Computed values

Within DFT-r2SCAN, Cu₂GaAlS₄ in I4̄ (uniaxial strain ε = -1.5% along [110]) is found to have an electron effective mass of 0.23 m0.